Simulation summary

NbIrP in P-62m | r2SCAN meta-GGA | colour CIELAB (L*): 77 | colour CIELAB (a*): 6 | colour CIELAB (b*): 5 | colour CIELAB (C*): 8
Sc5Pd6Cu in Immm | r2SCAN meta-GGA | colour CIELAB (L*): 69 | colour CIELAB (a*): 4 | colour CIELAB (b*): 6 | colour CIELAB (C*): 8
YPd2Al in R-3m | r2SCAN meta-GGA | colour CIELAB (L*): 77 | colour CIELAB (a*): 8 | colour CIELAB (b*): 13 | colour CIELAB (C*): 15
LaBi2O4Te in P4/mmm | r2SCAN meta-GGA | colour CIELAB (L*): 46 | colour CIELAB (a*): -2 | colour CIELAB (b*): -14 | colour CIELAB (C*): 14
Zr2Pd2Cu2InAl in P-4m2 | r2SCAN meta-GGA | colour CIELAB (L*): 70 | colour CIELAB (a*): 4 | colour CIELAB (b*): 2 | colour CIELAB (C*): 5
La2ScZrSb4 in P2/m | r²SCAN+rVV10 | colour CIELAB (L*): 71 | colour CIELAB (a*): 2 | colour CIELAB (b*): 1 | colour CIELAB (C*): 2
MnAl5 in P-62m | r2SCAN meta-GGA | colour CIELAB (L*): 88 | colour CIELAB (a*): 1 | colour CIELAB (b*): 1 | colour CIELAB (C*): 1
HfTa5C4 in C2/m | r2SCAN meta-GGA | colour CIELAB (L*): 75 | colour CIELAB (a*): 0.00 | colour CIELAB (b*): 3 | colour CIELAB (C*): 3
Mg2Co5B4 in Fmmm | r2SCAN meta-GGA | colour CIELAB (L*): 75 | colour CIELAB (a*): 1 | colour CIELAB (b*): 5 | colour CIELAB (C*): 5
Pd5SnTe in P4/mmm | r2SCAN meta-GGA | colour CIELAB (L*): 80 | colour CIELAB (a*): 4 | colour CIELAB (b*): 6 | colour CIELAB (C*): 8
TbTiGe in P4/nmm | r2SCAN meta-GGA | colour CIELAB (L*): 74 | colour CIELAB (a*): 2 | colour CIELAB (b*): -3 | colour CIELAB (C*): 4
BaLaAu2Zn2 in P-3m1 | r2SCAN meta-GGA | colour CIELAB (L*): 83 | colour CIELAB (a*): 7 | colour CIELAB (b*): 7 | colour CIELAB (C*): 10